{"formula": "TiNb2TaC4", "sg": "Pmmm", "xc": "DFT-HSE06", "density of states within about 0.2 eV of the Fermi level [states/eV per atom]": 0.298}